Simulation summary

HgIn2O4 (Fd-3m) was studied in r2SCAN+rVV10, where its formation energy per atom equals -1.47 eV atom⁻¹.

Within DFT-r2SCAN, Pd2InSn(111) (Fm-3m) is found to have a surface energy per unit area of 0.74 J/m².

Within DFT-r2SCAN, Be12BC5 (P4/mmm) is found to have a 300 K resistivity of 8-nm-wide square nanowires from r2SCAN, corrected for spin-orbit interaction where applicable of 33.2 μΩ-cm, an electron Drude lifetime τ_D at T = 300 K from r2SCAN, with spin–orbit correction if any of 14.2 fs, a ρ_ph(77 K) from Ziman's formula (r2SCAN, with any SOC correction) of 1.58 μΩ-cm, a ħω_p (r2SCAN, incl. any SOC correction) of 3.14 eV, a phonon-limited temperature coefficient of resistivity α (300 K) of 0.519 % per K and a ratio of worst-direction to best-direction resistivity in r2SCAN, after any SOC correction of 20.25.

Within r2SCAN+DMFT at 600 K with no U on the anions, paramagnetic, from the conductivity under 0.5 eV, Ni2InO4 (Fd-3m) (double counting: following, bands: r2scan, kelvin: 600, wavelength: 5000) is found to have a DMFT plasma frequency from the optical conductivity below 0.5 eV of 2.24 eV.